nickel, (0 0 1) surface, 10.6 Å film by DFT-PBEsol (remark: doubtful) -> net spin moment 0.7 μ_B/atom
Cu2Co (I4/mmm), (0 0 1) surface, 16.5 Å film by DFT (LDA) -> net spin moment 0.5 μ_B/atom
FeSb2, (010) film, about 13 Å thick, with Sn for the outermost Sb by DFT-PBE -> net spin moment 0.3 μ_B/atom
CoFe (Cmmm), (010) surface, 8.0 Å film by DFT-PBEsol -> net spin moment 2.2 μ_B/atom
RbFe2As2 (I4/mmm), (101) surface, 7.2 Å film by DFT-PBEsol -> net spin moment 0.6 μ_B/atom
PtNi (R-3m), (11-20) surface, 6.7 Å film by DFT (LDA) -> net spin moment 0.5 μ_B/atom
alpha-elemental iron, (0 0 1) surface, 7.0 Å film by DFT-PBE -> net spin moment 2.6 μ_B/atom
cobalt metal (Fm-3m) by DFT (r2SCAN) -> net spin moment 1.9 μ_B/atom [expt.: saturation moment per atom = 1.7 μB (fcc, bulk phase value)]
Ni2CuI6 (C2/m), 2D sheet, 1 layer by WC (remark: not the ground state) -> net spin moment 0.4 μ_B/atom
CdCl2-type nickelous iodide (R-3m), 2D sheet, 1 layer by rev-vdW-DF2 (remark: not the ground state) -> net spin moment 0.7 μ_B/atom
diiron trioxide (R-3c) by DFT (LDA) -> net spin moment 0.4 μ_B/atom [expt.: saturation moment per atom = 0.002 μB (α (hematite), in a saturating field, along perpendicular to [111], weak ferromagnetic moment of canted antiferromagnet)]
Co2W (Fd-3m) by vdW-DF-cx -> net spin moment 0.0 μ_B/atom
SnHfCdCuO6 (R3) by hybrid DFT (HSE06) -> net spin moment 0.1 μ_B/atom
Co3VN (P4/mmm) by DFT (LDA) -> net spin moment 0.6 μ_B/atom
CuCoFe2 (Pmmm) by DFT-PBE -> net spin moment 1.7 μ_B/atom
CaRuO3 (I4/mcm) by DFT (LDA) -> net spin moment 0.1 μ_B/atom
Fe2RuIrCe4Si4 (I-42m) by DFT-PBEsol -> net spin moment 0.2 μ_B/atom
delafossite CuEuO2, (11-20) surface, 3.7 Å film by DFT (r2SCAN) -> net spin moment 1.5 μ_B/atom
Co3Pt2Cu3Al8 (Pmm2) by DFT-PBEsol -> net spin moment 0.1 μ_B/atom
FeMnO2 (I4_1/amd), (0 0 1) surface, 8.9 Å film by DFT (LDA) -> net spin moment 2.1 μ_B/atom
chromium(III) tantalate (Pmn2_1) by DFT-PBEsol -> net spin moment 0.5 μ_B/atom
NiCoFe2 (P4/mmm) by DFT (r2SCAN) -> net spin moment 2.1 μ_B/atom
PdCo2, (110) slab, about 7 Å thick ({100} on the underlying cubic axes), with Ag for the outermost Pd by DFT-PBE -> net spin moment 1.2 μ_B/atom
Fe3Co2Ni (P4/mmm), (110) surface, 8.1 Å film by DFT-PBEsol -> net spin moment 2.1 μ_B/atom
Ni2PtFe (Pmmm), (1 1 0) surface, 6.4 Å film by DFT (r2SCAN) -> net spin moment 1.3 μ_B/atom
MnW3 (R-3m), (0001) surface, 5.3 Å film by DFT (LDA) -> net spin moment 0.2 μ_B/atom
B20 manganese silicide by DFT (LDA) -> net spin moment 0.4 μ_B/atom [expt.: saturation moment per atom = 0.2 μB (below Curie temperature)]
Al2CuCo (P4/mmm), (1 1 0) surface, 12.2 Å film by DFT (LDA) -> net spin moment 0.0 μ_B/atom
tetrataenite (FeNi), (1 1 0) surface, 10.7 Å film by DFT-PBEsol -> net spin moment 1.7 μ_B/atom
diiridium phosphide, (111) slab, about 10 Å thick, with Co for the outermost Ir by DFT (r2SCAN) -> net spin moment 0.4 μ_B/atom
C40 vanadium disilicide, (0001) surface, 10.6 Å film by DFT (LDA) -> net spin moment 0.1 μ_B/atom
L12 Fe3Pt (Pm-3m), (111) surface, 8.5 Å film by PW91 -> net spin moment 2.2 μ_B/atom